Simulation summary

rhombohedral KLi2AsBr6 in R-3 by PET-OMAD-S (machine-learned potential) -> lowest optical-branch frequency at the BZ center (negative for an imaginary mode) 54.72 1/cm